Al on In's site near the interface of amorphous Al2O3 on amorphous In3GaZn2O8, 0.1 Å into the amorphous Al2O3 from interface 1, at a site bonded to 5 O / TASK (remark: one site in one model; one charge is only metastable; the glass itself may hold the carrier; involves a charge at which the stack's own anions bond to each other; the same calculation in HSE06 missed its lab check) / +2/+1 CTL referenced to the VBM of amorphous In$_{3}$GaZn$_{2}$O$_{8}$ -0.20 eV / +2/0 CTL referenced to the VBM of amorphous In$_{3}$GaZn$_{2}$O$_{8}$ -0.23 eV
In-on-Hf substitutional defect near the amorphous HfO$_{2}$/amorphous In$_{3}$GaZn$_{2}$O$_{8}$ heterointerface, distance to interface 1 = 2.1 Å, in a-HfO$_{2}$, O coordination number 8 / hybrid DFT (HSE06) (remark: one site in one model; a metastable level; involves a charge at which the stack's own anions bond to each other; this method missed its lab check) / +1/0 CTL referenced to the VBM of amorphous In$_{3}$GaZn$_{2}$O$_{8}$ 1.25 eV / E$_{CBM}$(a-In$_{3}$GaZn$_{2}$O$_{8}$) − ε(+1/0) 1.01 eV / +1/0 CTL referenced to the VBM of amorphous HfO$_{2}$ 1.68 eV / E$_{CBM}$(a-HfO$_{2}$) − ε(+1/0) 3.87 eV